Simulation summary

At the DFT-r2SCAN level, NiSi2 (111) in Fm-3m, cubic (9.3 Å thick) shows a work function Φ of 4.54 eV. In the lab, NiSi2 (Fm-3m) shows a work function of 5.03 eV.